Formula & System & Functional & Remark & Result \\
\hline
amorphous As$_{2}$Se$_{3}$ network & one H2O molecule, static structure, most stable location in one simulation box, center-to-nearest-atom distance in undisturbed glass: 3.11 Å, shortest contact: H···Se 2.57 Å & r2SCAN+rVV10 & a learned potential made the glass & molecular Bader charge -0.04 e; bond length (maximum over the molecule's bonds) 0.975 Å; maximum atomic displacement of the glass 0.51 Å; strain energy E$_{strain}$ of the host glass 0.05 eV \\
a-SiC:H (42 at.% H, Si$_{40}$C$_{44}$H$_{60}$) & one NO molecule, at the transition state in the bottleneck of one simulation cell, centered 1.84 Å from the nearest atom of the unperturbed glass, shortest contact N···H 1.84 Å & r2SCAN+rVV10 & the glass is a bond-switching model; the search can miss sites where the gas takes an electron or reacts; for the intact gas, which may also react with the glass & molecular Bader charge -0.21 e; molecular spin population as a fraction of that of the isolated molecule 0.94; intramolecular bond length 1.182 Å; maximum atomic displacement of the glass 0.90 Å; strain energy E$_{strain}$ of the host glass 0.58 eV \\
low-density non-crystalline SiO$_{2}$ & one NO molecule, at the saddle point for passage through one cell's bottleneck, whose centre lies 3.44 Å from the closest atom of the undistorted glass network, closest approach 3.07 Å between O and O & r2SCAN+rVV10 & the glass is a bond-switching model; the search can miss sites where the gas takes an electron or reacts; what the saddle joins is unconfirmed; the top is approximate, as no saddle converged & molecular Bader charge 0.00 e; molecular spin population as a fraction of that of the isolated molecule 0.99; intramolecular bond length 1.166 Å; maximum atomic displacement of the glass 0.04 Å; strain energy E$_{strain}$ of the host glass 0.00 eV \\